Computed values

Q: What does HSE give for C6H6Br2Cl2CuN4 (P21/c)?
A: The theoretical band gap is 2.99 eV.